Calculated properties

Q: What does r2SCAN+rVV10 give for the YTlTe4(001) surface [#129]?
A: The surface energy is 0.2 J/m2.